Calculated properties

## tetragonal AgZr3 (space group No. 139)
PBEsol results
remark: doubtful
ħω_p (directional average): 3.857 eV
Drude plasma frequency for light polarized in the basal plane: 3.878 eV
intraband plasma frequency ωp (E ∥ c): 3.814 eV

## tetragonal Ir3In2Al (space group No. 123), +3.6% (001) biaxial strain
PBEsol results
average volume per atom: 15.9 Å^3/atom

## monoclinic AlNO4 (space group No. 4)
r2SCAN results
remark: without LO-TO splitting
highest phonon wavenumber at q = 0 (without LO–TO splitting): 1109 1/cm

## orthorhombic Be2Cd2STe3 (space group No. 25)
GLLB-SC results
mh* (harmonic average over directions): 0.326 mₑ